{"formula": "Sn2AsTe", "sg": "P-3m1", "case": "neutral Sn vacancy (next to 6 As), 36-atom cell, from the pure elements", "xc": "r²SCAN", "energy of formation [eV]": 0.63}
{"formula": "rhombohedral VHf2TaC4", "sg": "R-3m, #166", "xc": "PBEsol", "volume per atom [Å^3/atom]": 11.0}
{"formula": "monoclinic PbTiO3", "sg": "P2_1/m, #11", "xc": "HSE06", "calculated widest band gap in the vicinity of the Fermi level [eV]": 4.188, "calculated E_gap (HOMO-LUMO) [eV]": 4.188}
{"formula": "rhombohedral MnFe3Ni (11-20)", "sg": "R3m, #160", "case": "6.1 Å film", "xc": "r²SCAN", "remark": "doubtful: it includes the strain energy of another functional's geometry", "specific surface energy [J/m^2]": 1.54}
{"formula": "Sc3Ru2Co", "sg": "Cmmm", "case": "(010) surface, 19.9 Å film", "xc": "LDA", "remark": "doubtful: it includes the strain energy of another functional's geometry", "specific surface energy [J/m^2]": 2.28}
{"formula": "tetragonal PdAl4Si", "sg": "I4_1/amd, #141", "xc": "r²SCAN", "ΔH_f [eV atom⁻¹]": -0.34}
{"formula": "B2 VRu", "sg": "Pm-3m", "case": "Pb substituting for Ru, 1 in 16", "xc": "HSEsol", "electronic density of states near the Fermi level (within about 0.4 eV) [states/eV per atom]": 0.857}
{"formula": "Sr3Bi2", "sg": "R-3c", "case": "neutral H interstitial, 30-atom cell", "xc": "r2SCAN+rVV10", "total spin magnetic moment of the cell [μ_B]": 1, "largest atomic spin magnetic moment [μ_B]": 0.314}
{"formula": "SnSi3C2Ge2", "sg": "Pm", "case": "Bi substituting for Sn (site 1 of 2), 1 in 4", "xc": "BEEF-vdW", "remark": "doubtful: it includes the strain energy of another functional's geometry", "ΔE_sub [eV]": 1.53}
{"formula": "tetragonal Sr2Pd4PSb3", "sg": "P-4m2, #115", "case": "Cd_Sb defect (4-fold site), 1 in 12", "xc": "HSE06", "electronic density of states near the Fermi level (within about 0.4 eV) [states/eV per atom]": 0.398}
{"formula": "orthorhombic TiMo2NbS8", "sg": "Imm2, #44", "case": "neutral O_i defect, 24-atom cell, from the pure elements", "xc": "GAM", "remark": "doubtful: it includes the strain energy of another functional's geometry", "energy of formation [eV]": -0.21}
{"formula": "monoclinic CaBiS2Br (110)", "sg": "C2/m, #12", "case": "7.7 Å film", "xc": "PBEsol", "specific surface energy [J/m^2]": 0.42}
{"formula": "NiCu2Sn4", "sg": "C2/m", "case": "(001) surface, 15.4 Å film", "xc": "LDA", "electronic density of states near the Fermi level (within about 0.2 eV) [states/eV per atom]": 0.404}
{"formula": "orthorhombic MgZnO2", "sg": "Pmc2_1, #26", "xc": "r2SCAN0", "calculated widest band gap in the vicinity of the Fermi level [eV]": 4.920, "calculated E_gap (HOMO-LUMO) [eV]": 4.920, "lab value": "Mg0.5Zn0.5O (alloy): band gap 4.5 eV (film, metastable solid solution)"}
{"formula": "trigonal Li3CeSb2", "sg": "P-3m1, #164", "case": "Mg_Li defect (7-fold site), 1 in 27", "xc": "r2SCAN+SOC", "remark": "doubtful: the moment doesn't fit the electron count, so bands are partly filled on this k-mesh", "total spin magnetic moment of the cell [μ_B]": 9.178, "largest atomic spin magnetic moment [μ_B]": 1.017, "magnitude of the largest atomic orbital magnetic moment [μ_B]": 0.214}
{"formula": "tetragonal NiAsO4 (110)", "sg": "I4_1md, #109", "case": "13.2 Å film", "xc": "PBEsol+DMFT", "largest paramagnetic-state d-shell local moment at long times [μ_B]": 0.955, "maximum short-time (τ = 0) d-shell moment [μ_B]": 1.426}